Computed values

amorphous InGaZnO<sub>4</sub> (a-InGaZnO<sub>4</sub>), O atom (bonded to 1 In and 2 Zn; to 1 In, 1 Ga and 2 Zn without the defect; 3.63 Å from the defect) at an O vacancy (charge 0; the missing O was bonded to 2 Ga and 1 Zn; nearest metals In at 2.1 Å, Zn at 2.1 Å, Ga at 2.2 Å, Ga at 2.9 Å and In at 3.2 Å) | LAK on r2SCAN geometries (remark: such values missed their lab check; a learned potential made the glass) | quadrupole coupling C_Q of ¹⁷O: 1.38 MHz